## amorphous InZnO_x (In/Zn = 1/5), O atom (neighbours Zn at 1.89 Å (which has 4 O), Zn at 1.95 Å (4 O), Zn at 1.98 Å (4 O), Zn at 2.05 Å (4 O); 3.9 Å from the defect) at an O vacancy (charge +2; the missing O was bonded to 2 In and 2 Zn; nearest metals In at 2.2 Å, Zn at 2.2 Å, In at 2.4 Å, Zn at 2.5 Å and Zn at 3.2 Å)
r2SCAN meta-GGA results
remark: such values missed their lab check; a learned potential made the glass; the structure isn't a minimum in HSE06
¹⁷O QCC (C_Q): -1.68 MHz
asymmetry parameter η of the electric field gradient tensor: 0.81

## Co(C5H5)(CO)2 adsorbed on the clean Ta(110) surface, coverage 0.81 × 10¹⁴ cm⁻², molecular state
r2SCAN+rVV10 results
net Bader charge of the adsorbate: -3.22 e
work function change upon adsorption: -0.83 eV

## bare β-Ga2O3(010), ordered monolayer of the carboxylic acid C7H6O2 (R-COOH → RCOO* + H*, R = phenyl, H* on a surface anion), 3-molecule cell, 4.37 molecules/nm²
rev-vdW-DF2 results
remark: this kind of calculation missed its lab check; such tilts were far too large
tail tilt ⟨θ⟩ from the surface normal: 23.3 degrees

## (001) face of silicon (2×1 structure, rest of the surface covered with H), band of the antisymmetric Si-H stretch of SiH3 bonded to Ge (2 modes per cell) at the reacting site after the step SiH3CH3(g) → SiH3* + CH3* (at the two atoms of one dimer (bare Si and bare Ge)), cell area 2.4 nm²
r2SCAN+rVV10 results
remark: the product may have lower forms
mean bond length ⟨r⟩ of the stretching bonds: 1.485 Å
k∥ (Cartesian, interatomic, along the bond): 16.6 eV/Å²

## a single H adatom on Au(100)
r2SCAN+rVV10 results
remark: this method missed its lab check on barriers
activation energy for adatom hopping along the easiest direction: 0.251 eV

## a Ge dangling bond (backed by two Si and one Ge) with added OH near the interface of SiO2 on relaxed Si0.5Ge0.5(001), 0.9 Å into the Si0.5Ge0.5 from interface 1
HSE06 hybrid DFT results
remark: one site in one model; shallow levels aren't counted; a lower structure may be missing
stable charge state for EF from EV to EC in Si0.5Ge0.5: 0.00 e

## α-quartz SiO2 [P3221], C on O's site next to interstitial Li, net spin 1 μB at charge +2 and 2 μB at charge +1, in a metastable form at charge +1
HSE06 hybrid DFT results
remark: one charge is never the lowest (negative U); the pair isn't bound at some charges
configuration coordinate displacement ΔQ for the +2/+1 transition: 8.85 amu^½ Å
max. atomic displacement, +2/+1: 1.05 Å

## amorphous In-Ga-Zn oxide (In:Ga:Zn = 1:4:1), O atom (bonded to 3 Ga; 3.75 Å from the defect) at an O vacancy (charge 0; the missing O was bonded to 3 Ga; nearest metals Ga at 1.5 Å, Ga at 1.7 Å, Ga at 2.5 Å, Ga at 3.3 Å and Ga at 3.5 Å)
r2SCAN meta-GGA results
remark: such values missed their lab check; a learned potential made the glass
¹⁷O QCC (C_Q): 6.28 MHz
asymmetry parameter η of the electric field gradient tensor: 0.18

## gas-phase protolysis Pt(CH3)2(cod) + CH3SH → Pt(CH3S)(CH3)(cod) + CH4, cod: 1,5-cyclooctadiene
transition-state theory with Eckart tunneling on r2SCAN-D4//ωB97X-D3(BJ) results
remark: the same calculation in ωB97M-V missed its lab check on rates
log10 of the bimolecular rate constant in cm³/(molecule·s) at 100 °C (high-pressure limit): -27.0
log10 of the bimolecular rate constant in cm³/(molecule·s) at 200 °C (high-pressure limit): -24.6
log10 of the bimolecular rate constant in cm³/(molecule·s) at 300 °C (high-pressure limit): -23.0
log10 of the bimolecular rate constant in cm³/(molecule·s) at 400 °C (high-pressure limit): -21.8

## near-interfacial As vacancy in the HfO2/GaAs(001) heterostructure (Ga-terminated substrate), site 7.6 Å inside GaAs from interface 1, where the upper (001) face of GaAs, terminated by cations, meets HfO2, with 4 Ga nearest neighbours
HSE06 hybrid DFT results
remark: one site in one model; this method missed its lab check
effective U for charge state +2: -0.44 eV
effective U for charge state +1: 1.12 eV
effective U for charge state 0: -0.14 eV

## interstitial H in amorphous In-Mg-O with an In/Mg atomic ratio of 5/1, Q = +1, μ3-hydroxo, r(Mg–O) = 1.99, 2.24 Å, r(In–O) = 2.22 Å, shortest r(H···O′) = 2.24 Å
r2SCAN meta-GGA results
remark: a learned potential made the glass; this method's wavenumbers just missed their lab check
harmonic vibrational frequency of the O-H stretch: 3581 cm-1
O–H bond length: 0.976 Å
net atomic charge of H from Bader analysis: 0.59 e

## AlAs [F-43m], under a constant hydrostatic pressure of 4 GPa, in tension along [100], other stresses relaxed, stress and strain counted from the hydrostatic state
RPBE results
true tensile stress at 15% strain: 13.7 GPa
true tensile stress at 17.5% strain: 16.2 GPa
true tensile stress at 20% strain: 18.5 GPa
true tensile stress at 22.5% strain: 20.6 GPa
true tensile stress at 25% strain: 22.3 GPa

## inward diffusion of Si at the Al-terminated γ-TiAl(110) surface, indices of the four-atom cell, 1.5 Si atoms/nm², from its most stable site on the surface to that up to 2.15 Å deep
RPBE on rescaled rev-vdW-DF2 geometries results
remark: not checked against measurements; metastable, as a structure with a displaced host atom lies lower; a whole plane shifted sideways, so it may depend on the slab's size; a lower route may have been missed; the saddle leads to a state with a displaced host atom
Ea (overall, without ZPE): 1.84 eV

## SiHCl3* → SiHCl2* + Cl* on the Si-terminated CoSi2(111) surface with 3.4 acac/nm² preadsorbed, 1.49 nm² cell, acac: acetylacetonate
optB88-vdW//rev-vdW-DF2 results
remark: the same calculation in rev-vdW-DF2 missed its lab check on clean surfaces' barriers; the layer rearranges into a lower form than its reference; the layer has a lower arrangement that the search missed; the barrier may be too high, as the path starts above the reactants' lowest state; counts from the reactant's rearranged layer; the top may be too high, as its layer is in a higher form than the reactant's; the barrier may be too low, as DFT didn't follow the whole path
forward activation barrier from the adsorbed reactant: 1.80 eV

## AlIr [Pm-3m, cubic], nickel diffusing by the vacancy mechanism, replacing aluminum, with an aluminum-site vacancy as its partner
optB86b-vdW on r2SCAN geometries results
remark: the same calculation in r2SCAN missed its lab check; may not be converged with the cell's size
activation energy for diffusion with a frozen-in vacancy concentration: 2.96 eV

## V at the coincidence interface of Ru(0001) with Ti-terminated TiN(111), one solute atom per 1.01 nm², matched at 16:13 surface cells, rotated by 13.9°, TiN strained by 0.3% and 0.3%
DFT (PBEsol) results
remark: not checked against measurements; an idealized interface, with no sites tried inside the TiN
segregation energy at the most stable site, relative to a substitutional site in bulk Ru (negative = favorable segregation): -0.13 eV

## amorphous In-Ga-Zn-O (In:Ga:Zn = 3:2:1), O atom (bonded to 2 Ga and 1 Zn; 3.32 Å from the defect) at an O vacancy (charge +2; the missing O was bonded to 2 In, 1 Ga and 1 Zn; nearest metals Ga at 2.0 Å, In at 2.1 Å, Zn at 2.2 Å, In at 2.2 Å and In at 3.4 Å)
HSE06 on r2SCAN geometries results
remark: such values missed their lab check; a learned potential made the glass
¹⁷O QCC (C_Q): 5.95 MHz

## splitting of an acac ligand from adsorbed Ru(acac)3, giving adsorbed Ru(acac)2 and co-adsorbed acac, on the ruthenium (10-15) surface precovered with 5.9 NH per square nanometre, 1.69 nm² cell, acac: acetylacetonate
optB88-vdW//rev-vdW-DF2 results
remark: the same calculation in rev-vdW-DF2 missed its lab check on clean surfaces' barriers; the layer rearranges into a higher form than its reference, and a lower one may exist; the search may have missed a lower arrangement of the layer; the clean surface was searched harder than the layer
transition-state destabilisation relative to the clean surface, both energies referenced to the gas (positive = less stable): 2.59 eV

## β-silicon carbide, (C_{Si}–H_{i}) defect complex, 3C polytype, charge 0, C3v symmetry, local vibrational mode: the highest of 5, mainly a stretch of C-H
r2SCAN meta-GGA results
remark: rough, as the stretch pulls hard on its neighbours
harmonic wavenumber: 2857 cm-1
harmonic wavenumber with deuterium substituted for the hydrogen atom of the defect: 2094 cm-1
wavenumber ν̃ in the harmonic approximation (C-13 rather than C-12 at a site 1.10 Å away from the defect's H): 2849 cm-1

## m-zirconium dioxide, Fe_{Zr}, overall spin moment 5 μB when the defect charge is +1, 4 μB when it is 0
r2SCAN meta-GGA results
remark: the spin is unsure; from an extrapolated curve; such values missed their lab check
Franck–Condon relaxation energy in charge state +1 after a vertical transition from charge state 0: 0.83 eV
Huang-Rhys parameter for charge state +1, from the relaxed geometry of charge state 0: 24

## amorphous HfO2 on amorphous SiO2, O atom (bonded to 4 Hf at 2.06 to 2.44 Å; 4.1 Å from the defect's centre; 2.8 Å into the amorphous HfO2 from the interface) at interstitial O (charge -2; 0.3 Å into the amorphous SiO2 from the interface) in a stack
HSE06 ΔSCF results
remark: atoms' shifts narrowly missed their lab check; one small model of the interface; includes a wider rearrangement of the stack; atoms move off their sites
O 1s core-electron binding energy shift (ΔCEBE), zeroed at the interior average of the amorphous HfO2 film without the defect: -0.45 eV

## HZO (HfZrO4) [Pc, monoclinic], (Mg_{Hf}–N_{O}) defect complex, polar orthorhombic phase, Hf and Zr in alternate (001) planes, charge +2, spin 1/2, on the O site with 2 Hf and 1 Zr at a mean 2.11 Å, about C1 symmetry, nucleus: Mg with 6 O at 1.93 to 2.33 Å and 1 N at 2.30 Å, part of the defect, 2.3 Å from the atom with the most spin
DD-PBE0 on HSE06 geometries results
²⁵Mg quadrupolar coupling constant CQ: 12.3 MHz
spin density integrated over the atom's Voronoi cell: 0.004 electrons

## non-crystalline HfO2 carrying 6.7 fluorine atoms per nm² of surface, surface F atom (bonded to 2 Hf, and to Ti of the adsorbate; 1.7 Å below the adsorbate-free surface's top heavy atom) beside intact adsorbed TiCl4, adsorption density 0.84 nm⁻²
r2SCAN on r2SCAN+rVV10 geometries results
remark: one small patch, and a learned potential made the glass; the surface is metastable, as it has a lower form; a bond of the surface opens
ground-state partial charge on F from Bader analysis: -0.78 e
Bader charge of F with the core hole (hole charge included): -0.05 e

## an extra O atom in amorphous W2N, in one cell, at the most stable site, with nearby atoms W 2.08, W 2.22, W 2.30, W 2.37, W 2.46 Å away, without zero-point energy
r2SCAN meta-GGA results
remark: not checked against measurements; the glass itself settled at a site, which makes this unsure; a cell of the glass isn't fully settled; a most stable site has a host atom moved to another place, and a lower one may have been missed; a learned potential made the glass
solution energy per atom at the energetically most favourable site, relative to spin-triplet O2(g): -3.65 eV